DFT results

Bi₂InSe₄ (R3̄m), element: Bi
functional: r2SCAN, with a core hole
mean Bi 4f7/2 binding energy with a core hole: 157.99 eV
range of the Bi 4f7/2 binding energies over the sites: 0.00 eV

Tl₂Nb₃Se₆ (P6̄2m)
functional: DFT (r2SCAN)
mean surface energy of the equilibrium shape: 0.28 J/m²
share of the equilibrium shape on its main form of face: 71 %
flatness of the equilibrium shape: 4.67
elongation of the equilibrium shape: 1
sphericity of the equilibrium shape: 0.62
formation energy of a 5 nm particle: -0.852 eV per atom

Bi₃Te₂S (P3̄m1)
functional: hybrid DFT (HSE06)
calculated band gap: 0.06 eV

HfVP(1 1 2) (Pnma)
functional: DFT (r2SCAN)
surface energy: 2.26 J/m2

GdNiO₃(1 2 1) (Pnma)
functional: DFT (r2SCAN)
adsorption energy of H2O by r2SCAN: -0.91 eV
adsorption energy of NH3 by r2SCAN: -1.18 eV
adsorption energy of H2O less that of NH3 by r2SCAN: 0.275 eV

Ca3Au2Bi2 (Cmmm), (111) surface
functional: r2SCAN+rVV10
surface energy: 0.75 J/m2

BeCdSi₂P₄ (I4̄)
functional: r2SCAN+rVV10
formation energy: -0.32 eV/atom

Mg2ZnTe3 (Cc)
functional: G0W0 from r2SCAN (with r2SCAN's spin-orbit coupling added)
calculated least direct gap by G0W0 with spin-orbit coupling: 3.28 eV
calculated excess of the least direct gap over the band gap by G0W0 with spin-orbit coupling: 0.00 eV

Fe5Ga3Sn2 (Cmcm)
functional: DFT (r2SCAN)
volume: 15.3 Å³/atom

Na8Tl7Ni8(BF4)F44 (P1), (1-11) surface
functional: DFT (r2SCAN)
remark: may be polar
surface energy: 0.38 J/m2

rhombohedral B₄C
functional: DFT (r2SCAN)
magnetic moment: 0.00 μB/atom

FeNi₄Zn₃(1 1 0) (P4/mmm)
functional: DFT (r2SCAN)
work function: 4.63 eV

tetragonal BaO₂
functional: RPA on RPBE's orbitals, for r2SCAN+rVV10's lowest face
surface energy by the RPA: 0.40 J/m²

NbW₇ (P4/mmm)
functional: DFT (r2SCAN)
shear modulus: 145 GPa
Young's modulus: 374 GPa

TiTaN(0 0 1) (P4/nmm)
functional: DFT (r2SCAN)
remark: on (001), with the saddle 0.07 eV below the gas
barrier to splitting gaseous H2O in r2SCAN: 0.00 eV

NbBe₄(1 1 2) (I4/mmm)
functional: DFT (r2SCAN)
work function: 4.90 eV

TiO2-II (Pbcn)
functional: DFT (r2SCAN)
formation energy: -3.33 eV/atom
measured: TiO2 (phase not stated): formation enthalpy = -944.7 kJ/mol (298 K)

NaMnCl₄ (C2/c)
functional: r2SCAN+rVV10
shear modulus: 10 GPa
Young's modulus: 25 GPa

SrCaCd₄ (Imm2)
functional: DFT (r2SCAN)
mean energy of a set of vacancies: 1.10 eV

AgZn2AlO4 (I-42m), (102) surface
functional: DFT (r2SCAN)
surface energy: 1.24 J/m2

pyrochlore Sm₂Sn₂O₇
functional: hybrid DFT (HSE06)
volume: 13.2 Å³/atom

Cu₂BeGeTe₄(1 1 2) (I4̄2m)
functional: r2SCAN+rVV10
surface energy: 0.51 J/m2

HgZn₁₅Si₈O₃₂ (P1)
functional: r2SCANh
magnetic moment: 0.00 μB/atom

Sc12Co6Al (Im-3)
functional: DFT (r2SCAN)
elongation of the equilibrium shape: 1
flatness of the equilibrium shape: 1
mean surface energy of the equilibrium shape: 1.517 J/m²
formation energy of a 5 nm particle: 0.025 eV per atom
sphericity of the equilibrium shape: 0.99